Calculated properties

formula  symmetry  system  method  remark  surface energy [J/m²]
monoclinic GeLa4Sb(100) surface  No. 11  thickness t = 12.2 Å  r2SCAN+SOC  -  1.03
cubic AuCu(110) surface  No. 221  thickness t = 6.5 Å  HSE  doubtful: it includes the strain energy of another functional's geometry  1.04
orthorhombic As4Ga4InP(100) surface  No. 44  thickness t = 8.1 Å  r²SCAN  -  0.69
cubic Cr2TaW(110) surface  No. 225  thickness t = 8.6 Å  HSE03+SOC  doubtful: it includes the strain energy of another functional's geometry  3.44
tetragonal La2Ni2Sn(100) surface  No. 127  thickness t = 3.7 Å  PET-OMat-S (machine-learned potential)  -  0.91
hexagonal GeNaP(11-20) surface  No. 186  thickness t = 5.4 Å  HISS  doubtful: it includes the strain energy of another functional's geometry  0.55
monoclinic AgIIn2Te3(010) surface  No. 8  thickness t = 8.9 Å  r²SCAN  -  0.32
orthorhombic Pd3Se2(100) surface  No. 63  thickness t = 3.6 Å  r2SCAN+SOC  doubtful: it includes the strain energy of another functional's geometry  0.28
IrPdZnSn  I-4m2  (100) surface, 8.3 Å film  LDA  doubtful: it includes the strain energy of another functional's geometry  1.78
tetragonal BaPt4Si4(100) surface  No. 87  thickness t = 4.2 Å  HSE  doubtful: it includes the strain energy of another functional's geometry  1.22
Ti2MoAu  Fm-3m  (110) surface, 8.9 Å film  HSE  doubtful: it includes the strain energy of another functional's geometry  2.15
tetragonal Ag4Al3(001) surface  No. 139  thickness t = 13.9 Å  EAM (force field)  -  1.12